Q: What does DFT (r2SCAN) give for In5Ga2P7 (space group R3m)?
A: The energy of formation is -0.4 eV per atom.